Calculated properties

Task: estimate the transition-state theory on rev-vdW-DF2//r²SCAN+rVV10 (no better than guessing on published processes) result for the initial uptake of MoCl5 after the inhibitor pyridine (100 Pa; a full layer wherever it stays) on bare Mo(110) versus amorphous TiO2 with 4.1 OH per nm² (precursor at 10 Pa) (remark: this method missed its lab check on sticking probabilities; first steps on ideal surfaces, not a film's selectivity; one patch of a glass that a learned potential made; this approach missed its lab check on selectivity; uptake on Mo(110) may be too high).
Answer: log10 of the uptake rate on Mo(110) over that on TiO2 (250 °C) 0.3